{"formula": "Pt₃Rh", "sg": "Cmmm, orthorhombic", "xc": "DFT-HSE06", "calculated E_gap [eV]": 0.00}
{"formula": "YFI₂", "sg": "P6₃/mmc, hexagonal", "case": "+3% (112̄0) biaxial strain", "xc": "DD-RSH-CAM", "calculated E_gap [eV]": 4.55}
{"formula": "InAlPAs", "sg": "Pmm2, orthorhombic", "case": "-1.2% (010) biaxial strain", "xc": "DFT-r2SCAN", "calculated E_gap [eV]": 1.40}
{"formula": "L21 Ni₂CuSb", "xc": "DFT-HSE06", "calculated E_gap [eV]": 0.00}
{"formula": "CdSn₂As₂", "sg": "R3̄m, rhombohedral", "case": "shear strain of +4.5% between the [112̄0] and [11̄00] directions", "xc": "DFT-HSE06", "calculated E_gap [eV]": 0.00}
{"formula": "Ti₄N", "sg": "Cmmm, orthorhombic", "xc": "SCAN+rVV10", "calculated E_gap [eV]": 0.00}
{"formula": "Ti₃MoAl₂C₂", "sg": "P3m1, trigonal", "xc": "r2SCAN+D3(BJ)-ATM+SOC", "calculated E_gap [eV]": 0.00}
{"formula": "La₃PbO₂", "sg": "Fmmm, orthorhombic", "xc": "DFT-HSE06", "calculated E_gap [eV]": 0.00}
{"formula": "LuInB₂O₆", "sg": "R3̄, rhombohedral", "xc": "MS1", "calculated E_gap [eV]": 4.27}
{"formula": "LuAlSi", "sg": "I4₁md, tetragonal", "case": "lattice fixed to that of YAlSi", "xc": "DFT-PBEsol", "calculated E_gap [eV]": 0.00}
{"formula": "BaAg₃Ga", "sg": "I4mm, tetragonal", "xc": "r2SCAN+SOC", "calculated E_gap [eV]": 0.00}
{"formula": "RbLiHgTe₂", "sg": "Cmme, orthorhombic", "xc": "DFT-HSE06", "calculated E_gap [eV]": 2.25}
{"formula": "AlBN2", "sg": "P-4m2", "case": "+0.75% shear strain between [100] and [001]", "xc": "DFT-HSE06", "calculated E_gap [eV]": 4.45}
{"formula": "CaBr₂ (calcium bromide)", "sg": "Fm3̄m, cubic", "xc": "DFT-HSE06", "calculated E_gap [eV]": 5.09}
{"formula": "BaInGa₂Ge", "sg": "Imm2, orthorhombic", "xc": "HSEsol", "calculated E_gap [eV]": 0.00}
{"formula": "Hf₂WTiSi₄", "sg": "Pmm2, orthorhombic", "case": "lattice fixed to that of Nb₂WTiSi₄", "xc": "DFT (LDA)", "calculated E_gap [eV]": 0.00}
{"formula": "YAuSe₂", "sg": "R3̄m, rhombohedral", "xc": "GW (G0W0@HSE06)", "calculated E_gap [eV]": 2.89}
{"formula": "Al₃GaS₂Te₄", "sg": "P1, triclinic", "xc": "DD-RSH-CAM", "calculated E_gap [eV]": 3.15}
{"formula": "CrB-type YGe", "case": "-2.4% axial strain in the [100] direction", "experiment": "unstrained YGe (Cmcm): band gap 0 eV (metallic, no gap)", "xc": "DFT-HSE06", "calculated E_gap [eV]": 0.00}
{"formula": "Ga₄P₂BiSb", "sg": "P4̄m2, tetragonal", "xc": "DFT-PBEsol", "calculated E_gap [eV]": 0.00}
{"formula": "cesium silver bismuth chloride double perovskite", "sg": "Fm3̄m, cubic", "case": "-2.4% (001) biaxial strain", "experiment": "unstrained Cs2AgBiCl6 (elpasolite (double perovskite), Fm-3m): band gap 2.77 eV (powder, indirect)", "xc": "DFT-HSE06", "calculated E_gap [eV]": 2.62}
{"formula": "In₄P₃Bi", "sg": "P4̄3m, cubic", "xc": "DFT-HSE06", "calculated E_gap [eV]": 0.23}
{"formula": "Zr₂SnPtSe₈", "sg": "P3m1, trigonal", "case": "+1% (0001) biaxial strain", "xc": "HSE06+D3(BJ)", "calculated E_gap [eV]": 0.21}
{"formula": "theta-Al2O3", "sg": "C2/m", "case": "-1% uniaxial strain along [010]", "experiment": "unstrained Al2O3 (θ, C2/m): band gap 7.4 eV", "xc": "M05-2X", "calculated E_gap [eV]": 10.30}